Calculated properties

Task: estimate the HSE06 result for HfZrSi4C6 (Cm).
Answer: bulk modulus 196 GPa

Q: What does PBEsol give for a neutral vacant P site in K4PtP2 (R-3m, No. 166) (28-atom simulation cell)?
A: The density of states within about 0.4 eV of the Fermi energy is 0.713 states/eV per atom.